Calculated properties

At the r2SCAN meta-GGA level, Ba on Sc's site in cubic Sc2O3 in Ia-3 (on the 8a site with 6 O neighbours at a mean 2.12 Å) shows a Bader charge of the Ba atom (defect charge +1) of 1.51 e and a Bader charge of the Ba atom (defect charge -1) of 1.48 e.

According to r²SCAN+rVV10, a top Ba atom (originally bonded to 7 F) carrying 2 NH3 on (111) facet of BaF₂ (1.48 nm^2 surface supercell) has a Bader charge of the Ba atom of 1.71 e, a total Bader charge of the ligands of 0.02 e, an outward displacement of the Ba atom of 0.05 Å, a length of the Ba atom's shortest bond to the surface of 2.64 Å and a number of the Ba atom's remaining bonds to the surface of 7.

According to r²SCAN+rVV10, Ba_Sb in rhombohedral antimony(III) telluride has a Bader charge of the Ba atom (defect charge -1) of 1.33 e.